DFT results

| Formula | Space group | Method | Shear elastic modulus [GPa] | E [GPa] |
|---|---|---|---|---|
| Ba3Nb2O2(PO4)4 | No. 2 | r2SCAN+rVV10 | 21 | 56 |